First-principles data

r2SCAN+rVV10 gives Ni₂V (Cmcm) a N(E) within ~0.4 eV of EF of 0.779 states/eV per atom, a spin polarization ratio near the Fermi energy of 4.42 % and a maximum site-projected spin moment of 0.501 μ_B.

GGA-PBEsol predicts that TiZr (P-3m1) (2/2 SL) has a N(E) within ~0.4 eV of EF of 1.291 states/eV per atom, a polarization-averaged intraband plasma energy of 3.260 eV, a basal-plane Drude plasma energy ħω_p of 3.494 eV, a Drude ħω_p (c-axis component) of 2.730 eV, a ρ × λ (directional average) of 16.04 10⁻¹⁶ Ω m² and an ab-plane ρ × λ of 14.45 10⁻¹⁶ Ω m².

r²SCAN predicts that SnGe₅P₆ (Cm) (under 3 GPa) has a N(E) within ~0.4 eV of EF of 0.073 states/eV per atom.

GGA-PBEsol predicts that Al₄Ga₂N₃As₃ (Pmm2) has a N(E) within ~0.4 eV of EF of 0.075 states/eV per atom.

r²SCAN predicts that AlZn₃ (P-1) has a N(E) within ~0.4 eV of EF of 0.270 states/eV per atom.

HSE06 predicts that IrSi (iridium monosilicide) (Pnma) (lattice fixed to that of NiSi) has a N(E) within ~0.4 eV of EF of 0.393 states/eV per atom.

AM05 gives AuCaSb (Amm2) a N(E) within ~0.4 eV of EF of 0.322 states/eV per atom.

r²SCAN predicts that Zn₃Co₆Mo₂Cr (Cmmm) (lattice fixed to that of CrMo₂Ir₆Zn₃) has a N(E) within ~0.4 eV of EF of 1.017 states/eV per atom.